Simulation summary

[HSE06 on r2SCAN geometries] underdense amorphous InGaZnO4 of density 5.24 g/cm³, Ga atom (bonded to 4 O; 3.87 Å from the defect) at an O vacancy holding one H (charge +1; as H on metal; the missing O was bonded to 2 Ga and 1 Zn; nearest metals Ga at 1.8 Å, Ga at 2.1 Å, Zn at 2.7 Å, In at 3.6 Å and In at 3.9 Å) (remark: such values missed their lab check; a learned potential made the glass; the sign means little, as η is near 1): C_Q(⁷¹Ga) = 17.5 MHz